Calculated properties

Formula  Space group  Case  Functional  Remark  Ionisation energy [eV]  observed
rhombohedral NaInF₄ (sodium indium fluoride)  R3̄m  (112̄0) facet, 3.9 Å thin film  DFT-PBE  -  8.5  -
monoclinic GeSi₂N₄ (010) surface  P2₁/m  7.4 Å thin film  DFT-PBEsol  -  5.9  -
trigonal In₂GaAs₃ (indium gallium arsenide)  P3m1  (112̄0) facet, 4.3 Å thin film  DFT (LDA)  -  5.3  -
4H-SnSe₂  -  nanosheet, 2-layer  r2SCAN+D3(BJ)  -  6.2  -
tetragonal ordered ZnS₀.₈Te₀.₂ (100) surface  I4̄m2  7.8 Å thin film  DFT-PBE  -  5.0  -
CuPt-ordered In₀.₅Ga₀.₅Sb (112̄0) surface  R3m  8.9 Å thin film  DFT-PBEsol  -  4.5  -
trigonal NaLi₂H₃ (sodium lithium hydride)  P3̄m1  (101̄0) facet, 10.5 Å thin film  HSE06@PBE  -  4.2  -
rhombohedral ordered ZnS₀.₅Te₀.₅ (112̄0) surface  R3m  4.0 Å thin film  HSE06@PBE  -  6.4  -
TlGaSSe  -  nanosheet  r2SCAN+rVV10  doubtful  5.5  -
Bi₂OS₂  -  neutral Va_O center in a sheet, 20 atoms per supercell  DFT-PBE  -  4.3  -
trigonal SnSSe  P3m1  nanosheet, 2-layer  DFT (LDA)  doubtful  6.5  -
CdI2-type HfS₂  -  nanosheet, 2-layer  optB86b-vdW  -  6.5  -
Sc2InN3  P-3m1  (10-10) surface, 5.6 Å film  rev-vdW-DF2  -  4.1  -
monoclinic ordered W₀.₅Mo₀.₅Se₂  C2/m  nanosheet, 2-layer  DFT (LDA)  -  5.3  -
hexagonal PbS (lead sulfide)  P6₃mc  (101̄0) facet, 7.1 Å thin film  hybrid DFT (HSE06)  -  5.4  PbS (Fm-3m): ionisation energy = 5 eV (photoemission threshold)
LaSO  Cmce  (110) surface, 8.2 Å film  PBE+D3(BJ)  -  3.8  -